We ran GGA-PBEsol on γ-TiAl (P4/mmm) and found that its density of states within about 0.2 eV of the Fermi level is 0.929 states/eV per atom and its mean Fermi velocity is 3.605 10⁵ m/s.
We ran r²SCAN on tetragonal AuNaF4 (P4/mmm) and found that its density is 4.322 g/cm³, its mean distance to the nearest neighbour is 2.235 Å, its lattice constant a is 4.228 Å, its lattice constant c is 6.362 Å and its mean distance from the Na site to its 8 nearest neighbours is 3.219 Å. Experimentally, AuNaF4 (KBrF4 type, I4/mcm) has a density of 5.88 g/cm³ (powder, X-ray density).
We ran GGA-PBEsol on orthorhombic MnPtCo2 (Pmmm) and found that its lattice constant a is 2.573 Å, its lattice constant b is 3.508 Å, its lattice constant c is 5.162 Å, its density is 13.11 g/cm³ and its mean distance to the nearest neighbour is 2.440 Å.
We ran GGA-PBEsol on rhombohedral TiCuNS (R-3m) and found that its density of states within about 0.2 eV of the Fermi level is 0.183 states/eV per atom.
We ran ωB97X on hexagonal PbBa2Br3I3 (P-6) (remark: doubtful: it includes the strain energy of another functional's geometry) and found that its energy relative to the P-62m order is 54.81 meV/atom.
When trigonal Ga7InTe2Se6 (P3m1) (pressurized to 6 GPa) is calculated with r2SCAN+D3(BJ), the change in volume is -12.28 %.
When rhombohedral GeMg3O4 (R-3m) is calculated with RPA@r2SCAN, the energy of formation is -2.4 eV per atom.
When tetragonal PdAuMn (I4mm) is calculated with GGA-PBEsol (remark: not the ground state), the energy of formation is -0.1 eV per atom.